Formula  Symmetry  System  Functional  Result
monoclinic HfO2  P21/c  Ca on Hf's site next to N on O's site, charge +2, spin 1/2, on the O site with 3 Hf at a mean 2.08 Å, about C1 symmetry, nucleus: Ca with 6 O at 2.11 to 2.32 Å and 1 N at 2.49 Å, part of the defect, 2.49 Å from the atom with the most spin  DFT-HSE06  ⁴³Ca quadrupolar coupling constant CQ -6.50 MHz; asymmetry of the EFG tensor 0.35; ∫(ρ↑ − ρ↓) dV over the atom's Voronoi cell 0.001 electrons; l = 0 projected spin population in the atom's PAW sphere 0.001 electrons; atomic d spin population ρd (PAW sphere) -0.002 electrons
GaN  -  Ge_Ga-Ca_Ga associate, charge +1, spin 1/2, about C1 symmetry, nucleus: Ca with 4 N at 2.19 to 2.27 Å, part of the defect, 2.25 Å from the atom with the most spin  DD-PBE0 on HSE06 geometries  ⁴³Ca quadrupolar coupling constant CQ -2.80 MHz; ∫(ρ↑ − ρ↓) dV over the atom's Voronoi cell 0.041 electrons
α-Al2O3  -  H_i-Ca_Al associate, charge +1, spin 1/2, about C1 symmetry, nucleus: Ca with 7 O at 2.08 to 2.89 Å and 1 H at 2.15 Å, part of the defect, 3.99 Å from the atom with the most spin  r2SCAN on HSE06 geometries  ⁴³Ca quadrupolar coupling constant CQ -5.57 MHz; ∫(ρ↑ − ρ↓) dV over the atom's Voronoi cell 0.017 electrons